Calculated properties

Calculations on LuSiNO2 (Imma) with GGA-PBEsol yield an enthalpy of formation of -2.43 eV per atom. Calculations on Ga3Se3S (R-3m) with HSE06 hybrid DFT yield an enthalpy of formation of -0.50 eV per atom. With HSE06 hybrid DFT, we obtain for Mg4PdRh (Cmmm) (remark: doubtful: it includes the strain energy of another functional's geometry) an enthalpy of formation of -0.57 eV per atom. Calculations on Pb4Fe (P4/mcc) with PET-OMat-S (machine-learned potential) yield an enthalpy of formation of 0.18 eV per atom. Calculations on WTaCo3Ir (R3m) with MACE-MPA-0 (machine-learned potential) yield an enthalpy of formation of -0.15 eV per atom. Calculations on Sn3Fe2La9 (P-3m1) with r2SCAN meta-GGA yield an enthalpy of formation of -0.43 eV per atom. With HSE06 hybrid DFT, we obtain for chalcopyrite AlCuSe2 (I-42d) an enthalpy of formation of -0.82 eV per atom. With r2SCAN meta-GGA, we obtain for Ni2Ir2GeSi (P4/mmm) (remark: doubtful: it includes the strain energy of another functional's geometry) an enthalpy of formation of -0.26 eV per atom. With AM05, we obtain for MgSr2Te3 (P-3m1) (P-3m1 site ordering, fraction of unlike pairs = 17%) (remark: doubtful: it includes the strain energy of another functional's geometry) an enthalpy of formation of -1.46 eV per atom. Calculations on Pd5S (C2/m) with HSE06 hybrid DFT yield an enthalpy of formation of -0.16 eV per atom. With MACE-MPA-0 (machine-learned potential), we obtain for GaAl5Ag12 (P-62m) an enthalpy of formation of -0.07 eV per atom. With r2SCAN meta-GGA, we obtain for Al2CoRu2Nb (Pmma) an enthalpy of formation of -0.55 eV per atom. Calculations on AlRuNi2C (P4/mmm) with MS1 (remark: doubtful: it includes the strain energy of another functional's geometry) yield an enthalpy of formation of -0.14 eV per atom. With GGA-PBEsol, we obtain for Cd3Sn3S4Se2 (C2/m) an enthalpy of formation of -0.47 eV per atom. Calculations on KAg3HfTe4 (P-43m) with r2SCAN meta-GGA yield an enthalpy of formation of -0.60 eV per atom. With WC, we obtain for ZrTiVN4 (Cmc21) (remark: doubtful: it includes the strain energy of another functional's geometry) an enthalpy of formation of -1.71 eV per atom. Calculations on NiCo3 (P-6m2) with WC yield an enthalpy of formation of 0.00 eV per atom. Calculations on Ti2Cu3Ru (Cmmm) with BLYP (remark: doubtful: it includes the strain energy of another functional's geometry) yield an enthalpy of formation of -0.12 eV per atom. Calculations on Ge2CdS2Te (P-3m1) with HSE06 hybrid DFT (remark: doubtful: it includes the strain energy of another functional's geometry) yield an enthalpy of formation of -0.20 eV per atom. Calculations on BiIn2O5 (C2/c) with MACE-MPA-0 (machine-learned potential) yield an enthalpy of formation of -1.48 eV per atom. Calculations on Cd3Hg2Zn3S8 (P3m1) with GGA-PBEsol yield an enthalpy of formation of -0.55 eV per atom. With r2SCAN meta-GGA, we obtain for TaLiO2 (P63/mmc) an enthalpy of formation of -2.62 eV per atom. Calculations on TiCdRb2O4 (I-4) with MACE-MPA-0 (machine-learned potential) yield an enthalpy of formation of -2.17 eV per atom. With r2SCAN meta-GGA, we obtain for Al3Ga5N8 (R3m) an enthalpy of formation of -1.04 eV per atom. Calculations on Lu2C3N6 (C2/m) with GGA-PBEsol yield an enthalpy of formation of -0.80 eV per atom. With HSE06 hybrid DFT, we obtain for PdRhSrO6 (P312) (remark: doubtful: it includes the strain energy of another functional's geometry) an enthalpy of formation of -0.96 eV per atom. With OFR2, we obtain for Ni2N (P42/mnm) (remark: doubtful: it includes the strain energy of another functional's geometry) an enthalpy of formation of 0.11 eV per atom. Calculations on Ni7Fe (P-6m2) with PET-OMat-S (machine-learned potential) yield an enthalpy of formation of -0.02 eV per atom. With HSE06 hybrid DFT, we obtain for SnPbTe2 (Amm2) (remark: doubtful: it includes the strain energy of another functional's geometry) an enthalpy of formation of -0.33 eV per atom. Calculations on HfGeO4 (Cmmm) with rev-vdW-DF2 yield an enthalpy of formation of -2.72 eV per atom. With r2SCAN meta-GGA, we obtain for Al5N3As2 (C2) an enthalpy of formation of -0.94 eV per atom. With r²SCAN+SOC, we obtain for GaScSi2 (P-3m1) an enthalpy of formation of -0.31 eV per atom.